Calculated properties

Task: estimate the PBEsol ΔSCF on r2SCAN+rVV10 geometries result for an O atom (in Cl2HfO; bonded to Hf; accepting an H bond from O) of the adsorbed product of the step O-HfCl3* + O → O-HfOCl2* + Cl (earlier: HfCl4 binds at O-H and loses Cl as HCl) on α-cristobalite SiO2(101) with 4.9 Q³ silanols/nm² (coverage 0.61 per nm²) (remark: not checked against measurements; the product may have lower forms; less sure, as electrons probably drifted into a level that the hole pulls down; about the mean of a spin-split line).
Answer: O 1s XPS peak shift in binding energy, referenced to O with 2 bonded H neighbours in H2O vapour -3.27 eV

Task: estimate the DD-r2SCAN result for a vacancy of Ti in anatase TiO2 (I41/amd) (in its lowest form at each charge) (remark: a doubtful state; the supercell may bias an open shell's anisotropy; not checked against measurements).
Answer: dE_f/dε for biaxial strain in the (001) plane, tension positive, q = 0 -28 meV/%, strain derivative of the defect formation energy for uniaxial stress along [100] (tensile strain positive), charge state 0, minimum over defect orientations -19 meV/% and strain derivative of the defect formation energy for uniaxial stress along [100] (tensile strain positive), charge state 0, maximum over defect orientations -4 meV/%

Task: estimate the r2SCAN+rVV10//rev-vdW-DF2 result for TaF5(ads) on nitrogen-terminated ε-TaN(10-11) (remark: the same calculation in rev-vdW-DF2 missed its lab check; some starts fell apart, so it may be short-lived).
Answer: chemisorption or physisorption energy (negative if bound) -3.92 eV and energy of formation from Ta(s), HF(g) and H2(g) -9.54 eV

Q: What does ωB97M-V//ωB97X-D3(BJ) give for the gas-phase reaction HfCp2Cl2 + Si(NH2)4 → Hf(NHSi(NH2)3)CpCl2 + CpH (second reactant: a molecular model of an amino group; surface modeled: silicon nitride) (remark: not checked against measurements; another of the model's groups binds in the highest saddle, which may lie too low)?
A: The enthalpic barrier at 298 K from infinitely separated reactants along the singlet reaction path is 72.2 kJ/mol.

Task: estimate the LC-ωPBE-D3(BJ)/SMD//B3LYP-D4 result for the aqueous cleavage of the Si-Si bond of Si(SiH3)2(OH)-SiH3 (a cluster model of silicon) by OH⁻ (3 further explicit waters, etchant at 1 mol/L, associative path) (remark: this method missed its lab check; the change with temperature is unreliable).
Answer: log₁₀(k_TST/s⁻¹) per bond (80 °C, [etchant] = 1 M) 3.9

Q: What does harmonic transition-state theory on r2SCAN+rVV10//rev-vdW-DF2 give for the reaction SiHBr3* → SiBr3* + H* on W(110) (remark: the same calculation in rev-vdW-DF2 missed its lab check on barriers; it probably has a faster way to split; the saddle is mainly another motion than the bond's breaking)?
A: The log10 of the forward rate coefficient in s⁻¹ at 200 °C is 9.7, the log10 of the forward rate coefficient in s⁻¹ at 300 °C is 10.1, the log10 of the forward rate coefficient in s⁻¹ at 400 °C is 10.4, the log10 of the reverse rate constant in s⁻¹ at 300 °C, per site at unit coverages is -10.5 and the log10 of the reactive sticking probability at 300 °C is 0.0.

Task: estimate the ωB97M-V//ωB97X-D3(BJ) result for gaseous C4H2 (name: butadiyne).
Answer: VIE 10.05 eV and adiabatic ionisation potential (AIP) 9.90 eV

Task: estimate the a collision-limit estimate on r2SCAN-D4//PBE0-D3(BJ) result for the gas-phase reaction SnH2(PH3) → SnH2 + PH3 (remark: not checked against measurements).
Answer: log10 of the upper-bound first-order rate constant (s⁻¹) in the high-pressure limit at 200 °C 8.0, log10 of the upper-bound first-order rate constant (s⁻¹) in the high-pressure limit at 300 °C 9.4 and log10 of the upper-bound first-order rate constant (s⁻¹) in the high-pressure limit at 400 °C 10.4

Task: estimate the transition-state theory with Eckart tunneling on r2SCAN-D4//ωB97X-D3(BJ) result for the gas-phase ligand exchange GeCl4 + AlI3 → GeCl3I + AlClI2 (remark: not checked against measurements).
Answer: base-10 logarithm of the limiting high-pressure rate constant k∞ in cm³ molecule⁻¹ s⁻¹ at 100 °C -20.1, base-10 logarithm of the limiting high-pressure rate constant k∞ in cm³ molecule⁻¹ s⁻¹ at 200 °C -19.1, base-10 logarithm of the limiting high-pressure rate constant k∞ in cm³ molecule⁻¹ s⁻¹ at 300 °C -18.4 and base-10 logarithm of the limiting high-pressure rate constant k∞ in cm³ molecule⁻¹ s⁻¹ at 400 °C -17.9

Q: What does PBE0-D3(BJ)//ωB97X-D3(BJ) give for the gas-phase dissociation PEt3 → PEt2 + C2H5 (remark: not checked against measurements)?
A: The BDE at 0 K is 2.88 eV.

Q: What does r2SCAN+rVV10 give for the etch reaction LaCl3(s) + 2 PMe3(g) → LaCl3(PMe3)2(g) of LaCl3 bulk (P63/m)?
A: The overall reaction energy per atom removed is 1.25 eV.

Q: What does r²SCAN give for an In atom (bonded to 5 O; 3.38 Å from the defect) at interstitial H (charge +1; as a hydroxyl; nearest metals Ga at 2.2 Å, Ga at 2.5 Å, Ga at 2.7 Å, In at 2.8 Å and Ga at 3.3 Å) in non-crystalline In–Ga–Zn oxide with [In]:[Ga]:[Zn] = 2:2:1 (remark: not checked against measurements; a learned potential made the glass; without the cell's charged background, about 0.2 eV higher per unit of positive charge; with the core hole its sign may differ)?
A: The initial-state contribution to the In 1s binding energy shift from the average over In atoms in the defect-free film is 0.27 eV and the initial-state In 1s core-level binding energy shift relative to the same atom in the defect-free structure is 0.16 eV.